First-principles data

PBEsol predicts that YMnCo in Imma, No. 74 (-2% equibiaxial strain in (001)) has a d_max from Co to its first coordination shell of 2.938 angstrom and a perpendicular strain ε⊥ along the (001) normal of 2.382 %.
PBE predicts that CoB in Pnma (+1.2% uniaxial strain along [010]) has a d_max from Co to its first coordination shell of 2.157 angstrom and a mean strain normal to the load axis of -0.397 %.
PBE gives TiVCo2Si2 in Pmc21 (+2.4% uniaxial strain along [001]) a d_max from Co to its first coordination shell of 2.864 angstrom and a mean strain normal to the load axis of -0.660 %.
PBE predicts that Co4GeSi3 in P21 (at 7.5 GPa) has a d_max from Co to its first coordination shell of 2.786 angstrom and a change in cell volume of -3.336 %.
PBEsol gives FeCoNi2 in Pmm2, No. 25 (-3% equibiaxial strain in (001)) a d_max from Co to its first coordination shell of 2.476 angstrom and a perpendicular strain ε⊥ along the (001) normal of 3.330 %.
PBEsol gives RuCoNi in P2_1/m, No. 11 (+1.5% equibiaxial strain in (100)) a d_max from Co to its first coordination shell of 2.594 angstrom and a perpendicular strain ε⊥ along the (100) normal of -0.982 %.
PBEsol predicts that CoAg2Cu in Pmm2, No. 25 (+1.5% equibiaxial strain in (001)) has a d_max from Co to its first coordination shell of 2.752 angstrom and a perpendicular strain ε⊥ along the (001) normal of -1.553 %.